First-principles data

| compound | case | theory | zinc-67 nuclear quadrupole coupling constant (NQCC) [MHz] | spin density integrated over the atom's Voronoi cell [electrons] |
|---|---|---|---|---|
| zinc monoxide | Tc incorporated on the Zn sublattice, charge +1, spin 2, about Cs symmetry, nucleus: Zn with 4 O at 1.93 to 2.03 Å, 2.99 Å from the atom with the most spin, mean of 2 alike | PBEsol on HSE06 geometries | 21.7 | 0.012 |